PBEsol predicts that GaAl2N3 in #164 (strained +1.2% in shear between [0001] and [1-100]) has a lowest optical phonon at the zone centre (negative if imaginary) of 163.4 cm⁻¹, a mean lattice thermal conductivity at 300 K of 19.71 W/(m K), a lattice thermal conductivity across the c axis at 300 K of 21.34 W/(m K), a lattice thermal conductivity along the c axis at 300 K of 16.44 W/(m K) and a mean lattice thermal conductivity at 300 K with a single isotope of each element of 19.83 W/(m K).